Task: estimate the r²SCAN+rVV10 result for Ga3SbAs2 (space group Cmc21, #36).
Answer: mean atomic volume 24 A^3/atom

Task: estimate the r²SCAN+rVV10 result for AlWO5 (space group P21/c, #14).
Answer: mean atomic volume 11 A^3/atom